First-principles data

Within harmonic transition-state theory on RPBE//rev-vdW-DF2, the reaction Ru(tmm)(CO)3* → Ru(CO)3* + tmm* on Al-terminated RuAl(100) precovered with 6.2 CH3 per nm² (1.61 nm² cell, tmm: trimethylenemethane) (remark: a lower path may have been missed; DFT didn't follow the whole path; the saddle is mainly another motion than the bond's breaking; may be too fast, as any rise to the separated fragments isn't counted) is found to have a log10 of the reactive sticking coefficient at 300 °C, neglecting site blocking by the layer of -40.0.
The etch step (*Ge)2GeCl2 + Br(g) → (*Ge)GeBrCl2 + *Ge• (Br• breaking the Ge-Ge back bond; once the site has reacted with 1 Cl2) on (2×1)-reconstructed Ge(100) carrying one Cl on every dimer atom (surface unit cell of 1.28 nm²) was studied in r2SCAN+rVV10 (remark: includes the strain of a crowded layer), where its length of the newly formed Ge-Br bond in the product equals 2.32 Å.
Within r2SCAN, an In atom (bonded to 5 O at 2.02 to 2.22 Å) in amorphous In-Ga oxide (In:Ga = 2:1) (defect-free, quenched sample 7) (remark: such values missed their lab check, which had only other elements; a learned potential made the glass) is found to have a ¹¹⁵In C_Q of 319 MHz and an EFG tensor asymmetry of 0.53.
The reaction Y-O + NH3 → Y-NH2 + H-O of one molecule with one Y-O bond in Y2Si2O7 with an amorphous structure (a single representative Y–O bond, 2.3 Å, whose attacked Y has 7 O nearest neighbours and whose leaving O has 1 Si and 3 Y at angles of 98°, 105° and 129° to it, after the reaction step) was studied in r2SCAN+rVV10 (remark: a learned potential made the glass; other bonds change too; the attacked bond doesn't fully break), where its Bader charge on the attacked Y atom equals 2.26 e, its partial charge (Bader) on the leaving O equals -1.51 e, its net Bader charge on the reacting molecule's N equals -1.45 e and its Bader effective charge of the H atom that undergoes transfer equals 0.65 e.
manganese diffusing along a symmetric Σ3 (112)[1-10] tilt boundary in FCC copper was studied in RPBE (remark: the same calculation in r2SCAN missed its lab check), where its energy of Mn in the substitutional position above its ground-state configuration there equals 0.00 eV, its energy of the Mn–vacancy pair on the Cu lattice sites above the Mn ground-state configuration there equals 0.68 eV and its energy penalty for Mn as an interstitial or interstitialcy relative to its most stable state there equals 1.06 eV.
polar orthorhombic (Pca21) HfO2 with Sc on 6.25% of the cation sites and compensating vacancies on 1.56% of the O sites ((111) film at -2% biaxial strain, one quasi-random Hf30Sc2O63 cell, uniform polarization reversal with oxygen crossing the cation planes, through Pbcm) was studied in LDA (remark: not checked against measurements), where its barrier height for polarization switching equals 142.3 meV per formula unit, its energy difference between the reversed and initial states at fixed dopant positions equals 7.9 meV per formula unit and its half the switched polarization along c equals 66.1 μC/cm2.
The etch step (*N)3Si(NH2) + HF(g) + NH3(g) → (*N)2SiF(NH2) + *NH + NH3(g) (HF breaking the Si-N back bond, with NH3 as the proton's relay) on amorphous Si3N4 with NH2 and NH surface densities of 4.3 and 4.3 nm⁻² (scission of the 1.77 Å bond at the Si with starting Si-N bonds of 1.72, 1.75, 1.77 and 1.77 Å, in-plane cell area 1.16 nm²) was studied in r2SCAN+rVV10 (remark: not checked against measurements; one patch of a glass that a learned potential made; one site of one small amorphous model; the surface is metastable, as it has a lower form), where its E_coads (both molecules before reaction, negative when bound) equals -1.69 eV.
Within ωB97M-V//ωB97X-D3(BJ), neutral loss of PF3 on electron ionization of gaseous Fe(CO)3(PF3) (products: Fe(CO)3⁺ + PF3 + 2 e⁻) (remark: not checked against measurements; far from the other functionals; a ground state's spin is unsure) is found to have a 0 K thermochemical limit for the reaction of 7.91 eV.
Within r2SCAN+rVV10, lone iron atom on a free-standing one-layer 1T-HfS2 membrane with two S vacancies, one in each face and as near each other as possible (activated state for permeation through the membrane) is found to have an atom-to-midplane distance of the sheet of 0.06 Å, an electrons lost by Fe according to Bader charge analysis of -0.33 e and a total magnetic moment of 2 Bohr magnetons.
A complex of interstitial oxygen and a carbon interstitial in 4H-SiC (P6_3mc) (4H polytype, charge -2, C1 symmetry, local vibrational mode: the 3rd highest of 4 found about its light atoms, mainly a stretch of C-O) was studied in r2SCAN (remark: may lie within the host's longitudinal optical band), where its fraction of the mode's kinetic energy localized on the defect's O atom equals 0.35, its fraction of the mode's kinetic energy localized on the defect's C atom equals 0.27, its proportion of the vibrational mode's kinetic energy localised on one carbon atom 1.47 Å from the defect's carbon equals 0.11, its squared amplitude of the normalized mass-weighted eigenvector on a nearby C atom (larger value of 2 such atoms) equals 0.06, its normalised kinetic energy distribution (KED) weight of the C atom contributing less to the mode out of 2 nearby equals 0.04 and its angle of the mode eigenvector to the crystallographic c axis at the defect's oxygen atom equals 35 degrees.
Within harmonic transition-state theory on optB88-vdW//rev-vdW-DF2, the reaction Si2H6* → 2 SiH3* on Si-terminated PtSi(011) (axes b < a < c) precovered with 15.8 Si per nm² (1.58 nm² surface supercell) (remark: the same calculation in rev-vdW-DF2 missed its lab check on clean surfaces' barriers; the surface itself rearranges; the layer rearranges into a lower form than its reference; the search may have missed a lower arrangement of the layer) is found to have a log10 of the reverse reaction rate per site in s⁻¹ at unit coverages and 300 °C of -10.9.
Within r2SCAN+rVV10 on rescaled r2SCAN geometries, diffusion of interstitial nitrogen in Ag (Fm-3m) (remark: the same calculation in r2SCAN missed its lab check on diffusivities) is found to have a migration barrier for 3D diffusion without ZPE correction of 0.67 eV and a migration energy Em for three-dimensional diffusion including r2SCAN ZPE of 0.66 eV.
single Ta atom on freestanding 1H-NbS2 monolayer with one S vacancy in the top S layer was studied in rev-vdW-DF2 (remark: the same calculation in r2SCAN+rVV10 missed its lab check; at its deepest site the atom has taken the place of one Nb, which it pushed off), where its depth of the deepest binding site below the free-atom energy (positive if bound) equals 7.43 eV, its ΔE at the most stable site vs. bulk Ta equals 0.83 eV and its energy at the most stable site relative to an adatom on the pristine sheet equals 0.49 eV.
A complex of interstitial hydrogen and an oxygen vacancy in ordered Hf0.5Zr0.5O2 (Pc) (O site, 1 Hf + 2 Zr neighbours at a mean 2.11 Å, net moment 0 μB at charge +1 and 1 μB at charge 0) was studied in DD-r2SCAN (remark: one charge is never the lowest (negative U)), where its mass-weighted atomic displacement between the relaxed +1 and 0 charge states equals 2.23 amu^½ Å and its maximum ionic displacement between the +1 and 0 charge states equals 0.18 Å.
A complex of an aluminum vacancy and sulfur substituting for nitrogen in AlN (charge 0, spin 1, about Cs symmetry, nucleus: Al with 3 N at 1.86 to 1.87 Å and 1 S at 2.25 Å, 3.83 Å from the atom with the most spin, mean of 2 alike) was studied in DD-PBE0 on HSE06 geometries, where its quadrupole coupling constant CQ(²⁷Al) equals 9.20 MHz and its Voronoi spin population of the atom equals 0.010 electrons.
the reaction TiCpCl3* → TiCpCl2* + Cl* on Al-terminated γ-TiAl(110) precovered with 5.8 C2H5 per nm² (1.37 nm² surface supercell) was studied in r2SCAN+rVV10//rev-vdW-DF2 (remark: the same calculation in rev-vdW-DF2 missed its lab check on clean surfaces' barriers; the surface itself rearranges; the energy of spin polarization is rev-vdW-DF2's; the layer rearranges into a higher form than its reference, and a lower one may exist; may include a further rebuilding of the surface; a lower path, on which other bonds change too, may exist; the slab's lower magnetic state isn't used), where its forward activation barrier from the adsorbed reactant equals 1.85 eV and its Ea,app (from the gas-phase reactant) equals 1.25 eV.